Computed values

RPBE run on Al3Ni in Pnma, Fe3C-type structure (c < a < b), uniaxial tension along [001] (remark: not checked against measurements) finished: engineering tensile strain at the peak stress = 15 %
r²SCAN run on CZr in Fm-3m, [110] tensile deformation with full transverse and shear relaxation (remark: not checked against measurements; in r2SCAN an instability sets in before the peak) finished: engineering tensile strain at the peak stress = 30 %
rev-vdW-DF2 run on Sb2Te3 in R-3m, tetradymite structure, stretched along [2-1-10] under uniaxial stress (remark: not checked against measurements; in r2SCAN+rVV10 an instability sets in before the peak) finished: engineering tensile strain at the peak stress = 22.5 %